Simulation summary

At the PBEsol level, Mo_3/GaAs(110) (clean surface) (most stable structure found, including reactions with the surface) (remark: the same calculation in r2SCAN+rVV10 missed its lab check; may include a change of the surface itself; an atom lies within the surface; it reacts with the surface, and a lower structure may well be missing) shows an energy gain per atom on clustering of isolated adatoms (positive if clustering is favorable) of 0.76 eV. At the r2SCAN level, an O atom (bonded to 3 In and 1 Ga; 3.18 Å from the defect) at an O vacancy (charge +2; the missing O was bonded to 2 In and 1 Ga; nearest metals In at 2.3 Å, Ga at 2.3 Å, In at 2.4 Å, Ga at 3.2 Å and In at 3.4 Å) in amorphous In-Ga oxide (In:Ga = 3:1) (remark: such values missed their lab check; a learned potential made the glass; includes a lasting rearrangement of the glass) shows a C_Q(¹⁷O) of 1.84 MHz and a η_Q of 0.61. At the ωB97M-V/SMD//B3LYP-D4 with 12 explicit outer waters level, [Cu(H2PO2)(H2O)2](aq) (T-shaped, singlet, ligand bound by 1 O; ligand, in any protonation state: hypophosphite) shows a total charge on the outer waters from IAO population analysis of -0.05 e. According to ωB97M-V/C-PCM//B3LYP-D4 with no outer waters and a literature proton hydration energy, the formation of the [Sc(C6H5O7)(OH)(H2O)3]⁻ anion by H⁺ release from aqueous [Sc(C6H5O7)(H2O)4] (ligand, in any protonation state: citrate) (remark: the same calculation in ωB97M-V/SMD missed its lab check) has an acidity constant pK_a at 25 °C of 6.8. At the rev-vdW-DF2//r²SCAN+rVV10 level, the etch step (*Si)SiI3 + HI(g) → *SiH + SiI4(g) (HI breaking the last Si-Si back bond; once the site has reacted with 2 HI) on Si(111), with one H on each top Si atom (1.15 nm² cell) (remark: not checked against measurements; may include the relief of strain in an etched pit; other bonds change too; the product probably lies well above its usual form) shows an E(separated products) − E(separated reactants) of -0.32 eV. According to LAK on r²SCAN geometries, a Ga atom (neighbours O at 1.81, 1.85, 1.90 and 2.02 Å; nearest metal Ga at 3.15 Å; 1.64 Å from the defect) at an O vacancy (charge +2; the missing O was bonded to 3 Ga; nearest metals Ga at 1.6 Å, Ga at 2.3 Å, Ga at 3.0 Å, Ga at 3.2 Å and Ga at 3.3 Å) in amorphous In-Ga-Zn-O (In:Ga:Zn = 1:4:1) (remark: such values missed their lab check; a learned potential made the glass; includes a lasting rearrangement of the glass) has a C_Q(⁷¹Ga) of 25.4 MHz and a η_Q of 0.19. According to a mean-field microkinetic model on RPBE//rev-vdW-DF2 (worse than guessing on published processes), the thermal ALD recipe for Ir on Ir(211) (Ir(acac)3 dose, purge, H2 dose, purge) (doses: 10 Pa for 2 s then 100 Pa for 10 s, with 5 s purges, acac: acetylacetonate) (remark: this model missed its lab check; every site acts as a step edge in the model; the model has no sink for the precursor's carbon, so any that stays limits growth; no growth of Ir; that may be false, as this functional puts deposition too far uphill) has a net GPC (Ir, 100 °C) of 0.00 atoms/nm², a net GPC (Ir, 200 °C) of 0.00 atoms/nm², a net GPC (Ir, 300 °C) of 0.00 atoms/nm² and a net GPC (Ir, 400 °C) of 0.00 atoms/nm². At the rev-vdW-DF2 level, CH3NCH2* on Al-terminated Ni2Al3(10-11) (remark: this method missed its lab check) shows an energy of adsorption (negative = exothermic) of -2.53 eV and a formation energy w.r.t. CH4(g) + NH3(g) + H2(g) of 0.58 eV. At the PW6B95-D3(BJ)//ωB97X-D3(BJ) level, the gas-phase oxidative addition Ir(EtCp)(CO) + CH3OH → IrH(CH3O)(EtCp)(CO) (remark: the same calculation in ωB97M-V missed its lab check on transition metals' reaction enthalpies; strong spin-orbit coupling is left out) shows a molar reaction enthalpy Δ_rH at T = 298 K of -140.7 kJ mol⁻¹. According to r2SCAN, germanium solute at the Σ9 (221)[1-10] coincidence-site-lattice symmetric tilt boundary in bcc molybdenum (most stable site, solute coverage of 1 atom per 0.89 nm²) has a nearest Mo neighbor distance of the Ge solute of 2.44 Å, a Bader charge of solute Ge of -0.72 e and a germanium solute atomic volume from Voronoi analysis of 14.7 Å3. At the r²SCAN with semicore states level, an O atom (bonded to 2 Ga and 2 Zn at 1.90 to 2.14 Å) in a-GaZnO (Ga:Zn = 2:1) (quenched sample no. 6, free of defects) (remark: such values missed their lab check; a learned potential made the glass) shows a C_Q(¹⁷O) of -2.41 MHz. According to HSE06 ΔSCF, an O atom (bonded to 2 Si at 1.62 Å with an angle of 125°; 2.6 Å from the defect's centre; 1.3 Å into the amorphous SiO2 from the interface) at interstitial H (charge -1; 3.8 Å into the amorphous SiO2 from the interface) in a stack of amorphous Al2O3 film on amorphous SiO2 (remark: atoms' shifts narrowly missed their lab check; one small model of the interface; atoms move off their sites) has an O 1s core-level shift relative to the same atom in the defect-free structure of -1.05 eV. At the RPBE on r²SCAN geometries level, Re_Hf in a-Hf41Si11N48 (site-averaged) (remark: not checked against measurements; a learned potential made the glass; the electronic state varies in some hops; some hops don't start from their lowest state; some hops end in hardly any well; sites were chosen for an easy hop of the host's atom) shows a barrier to jump into a neighbouring Hf vacancy of 1.49 eV and a relative activation energy for vacancy hopping vs Hf (barrier difference less binding) of 0.26 eV. According to r2SCAN, an O atom (bonded to 1 In and 3 Zn; 3.21 Å from the defect) at an O vacancy (charge 0; the missing O was bonded to 4 Zn; nearest metals Zn at 1.6 Å, Zn at 1.7 Å, Zn at 1.8 Å, Zn at 2.5 Å and In at 3.0 Å) in amorphous In-Zn oxide (In:Zn = 1:5) (remark: not checked against measurements; a learned potential made the glass; it may ionize in a larger cell; with the core hole its sign may differ) has an O 1s BE shift (initial state only) vs. mean O BE of the defect-free film of 0.24 eV and an initial-state oxygen 1s core-electron binding energy minus that of the same atom without the defect of 0.00 eV. At the HSE06//r²SCAN+rVV10 level, the removal of one surface atom as ZrBr4(g) on bare m-ZrO2(001) + 11.2 HBr(ads)/nm² in a rearranged geometry (A = 1.07 nm² per surface cell) (remark: not checked against measurements; a rebuilt layer, which a real surface needn't reach; an upper bound) shows an energy of removal at the most favourable site found, using surface ligands where any are needed of 0.40 eV. According to PW6B95-D3(BJ)//ωB97X-D3(BJ), the gas-phase protolysis NbCl4F + HF → NbCl3F2 + HCl (remark: the same calculation in ωB97M-V missed its lab check on activation energies) has a Δ‡H at 298 K (singlet PES, referenced to separated reactants) of 3.9 kJ mol⁻¹. According to r²SCAN ΔSCF on HSE06 geometries, an N atom (bonded to 4 Ga at 1.88 to 2.01 Å; 3.3 Å from the defect's centre; 3.4 Å into the GaN from the interface) at an N vacancy (charge +3; 4.4 Å into the GaN from the interface) in a stack of SiO2 on (1-100) GaN (remark: atoms' shifts narrowly missed their lab check; one small model of the interface) has a N 1s core-level shift (CLS) from the mean binding energy inside the GaN in the absence of the defect of 1.51 eV. At the PBEsol level, Ta at the Σ5 (001) twist grain boundary in fcc Cu (one solute atom per 0.64 nm²) (remark: only its sign in r2SCAN was checked against measurements) shows a free-surface minus interface segregation energy per solute atom (Rice-Wang, negative = embrittling), with the most stable site on either fracture surface of 0.33 eV. According to DLPNO-CCSD(T)/CBS//B3LYP-D4 plus ωB97M-V/SMD solvation, the silicon nitride wet-etch step in which H2O cleaves the Si-N bond of the model cluster SiF3-N(SiH3)2 in aqueous solution (alternative associative route rather than the lowest found, in neat water with 2 additional explicit waters) (remark: this method missed its lab check; ωB97M-V's Si-N barriers are far below those from measured etch rates) has an activation free energy at 25 °C (largest rise from the reactants or any earlier minimum) of 55.3 kJ mol⁻¹. At the r2SCAN level, a 2D Al2Te3 monolayer of the α-In2Se3 structure type (in a form with both metals fourfold, on the polar form's lattice) (remark: not checked against measurements) shows a ΔE relative to the polar phase of 161.87 meV per 5-atom cell. According to rev-vdW-DF2, the band of the O-H stretch of weakly hydrogen-bonded OH bonded to Si (the lower in wavenumber of 2 such; one mode per cell) at the reacting site before the step O-SiMe3* + AlMe2(OiPr) → O-AlMe(OiPr)* + SiMe4 (earlier: SiMe3(NMe2) binds at O-H and loses NMe2 as HNMe2) on OH-terminated α-cristobalite SiO2(101) with 4.9 single Si-OH groups per nm² (A_cell = 1.6 nm²) (remark: not checked against measurements) has an IR intensity per cell with the field normal to the surface of 16 km/mol. According to RPBE//rev-vdW-DF2, the reaction SiH3CH3* → CH3* + SiH3* on Si-terminated IrSi(011) (axes b < a < c) precovered with 2.5 CH2CHCH2 per nm² (lateral cell area: 1.57 nm²) (remark: not checked against measurements; the layer rearranges into a higher form than its reference, and a lower one may exist) has a ΔE_r (each adsorbed species calculated separately) of -0.60 eV. At the ωB97X-D3(BJ) level, the transition state for gas-phase ligand exchange between TaF5 and BBr3 to give TaBrF4 and BBr2F (singlet reaction channel) shows an absolute frequency of the imaginary mode of 215 cm^-1 and a net charge of the first reactant fragment from Hirshfeld population analysis of -0.12 e. According to ωB97M-V/SMD//B3LYP-D4, the aqueous oxidation of the Si-H bond of Si-H at a corner of a ten-atom cage cut from silicon and capped with H, as on a (111) face (a cluster model of silicon) by ClO⁻ (1 M etchant, +3 explicit H2O, multi-step oxidation) (remark: this method missed its lab check; the change with temperature is unreliable; only the oxidant's O transfer was searched, and its Cl transfer may be much faster) has an activation free energy at 80 °C (largest rise from the reactants or any earlier minimum) of 104.4 kJ mol⁻¹ and a log10 k (Eyring, per bond, k in s⁻¹, 80 °C, 1 M etchant) of -2.6. At the CCSD(T)//ωB97X-D3(BJ) level, the protonolysis reaction Ti(CH3)Cl3 + HN(CH3)2 → Ti(N(CH3)2)(CH3)Cl2 + HCl in the gas phase (remark: the same calculation in ωB97M-V missed its lab check on activation energies; its basis overbinds saddles with such heavy atoms, so the barrier is probably too low) shows a Δ‡H at 298 K (singlet PES, referenced to separated reactants) of 50.8 kJ mol⁻¹. At the DD-r²SCAN level, the point defect Mg_Ge in hexagonal germanium(IV) oxide (net spin moment: 4 μB for charge +2, 3 μB for charge +1, metastable defect configuration for charge +1) (remark: it has rearranged away from the named sites; the same atoms are lower as another defect; the spin is unsure; such values missed their lab check) shows a vertical luminescence energy for conduction-band electron capture, initial defect charge +2 of 4.25 eV, a vertical optical ionization energy, electron to the conduction band, initial charge state +1 of 6.98 eV, an E_em^vert (h⁺ capture, initial q = +1) of 0.85 eV and a vertical optical transition energy for hole ionization at q = +2 of 3.57 eV. According to r²SCAN+rVV10 on rev-vdW-DF2 geometries, an ordered monolayer of the thiol C8H18S (R-SH → RS* + ½ H2, R = octyl) on clean TiC(100) surface (molecules packed at 5.36 per nm², 1 to a cell) (remark: not checked against measurements) has a grafting energy per molecule from the vapour onto the ungrafted surface (favourable when negative) of -1.26 eV and a surface work function prior to functionalisation of 4.54 eV. At the ωB97M-V//ωB97X-D3(BJ) level, the gas-phase reaction TiBr3Cl + HCl → TiBr2Cl2 + HBr (remark: this method missed its lab check on activation energies) shows a Δ‡H at 298 K (singlet PES, referenced to separated reactants) of 59.7 kJ mol⁻¹. At the HISS level, an O vacancy near the interface of nitrided SiO2 on 4H-SiC(11-20) (z = 0.6 Å into a-SiO2 (z = 0 at interface 1), bonding neighbors: 2 Si) (remark: one site in one model; the same calculation in HSE06 missed its lab check) shows an E_t − E_v (+2/0), 4H-SiC of 0.51 eV. According to HSE06, a vanadium-on-B substitution in BN (boron nitride) [#216] (charge +1, spin 1/2, about D2d symmetry, nucleus: B with 4 N at 1.54 to 1.57 Å, 2.62 Å from the atom with the most spin, mean of 4 alike) has an e²qQ/h for ¹¹B of 0.58 MHz, a quadrupolar asymmetry parameter η_Q of 0.83 and a ∫(ρ↑ − ρ↓) dV over the atom's Voronoi cell of 0.000 electrons. According to rev-vdW-DF2, the deposition of MoSi2(s) from MoI4(g) and 10/3 SiH3N(CH3)2(g) releasing 4/3 SiI3N(CH3)2(g), 2 CH3NCH2(g) and 6 H2(g) (remark: this method missed its lab check, putting depositions too far uphill) has a reaction energy without zero-point or thermal corrections of -0.94 eV, a Gibbs free energy change at 200 °C for gaseous reactants and products each at 1 bar of -3.96 eV, a Gibbs free energy change at 300 °C for gaseous reactants and products each at 1 bar of -4.49 eV and a Gibbs free energy change at 400 °C for gaseous reactants and products each at 1 bar of -5.02 eV. At the PBEsol on r²SCAN geometries level, Co diffusing by the vacancy mechanism in RuSi (ruthenium monosilicide) [#221] (replacing ruthenium, with a ruthenium-site vacancy as its partner) (remark: the same calculation in r2SCAN missed its lab check; an upper bound) shows a Q at fixed vacancy concentration of 3.59 eV.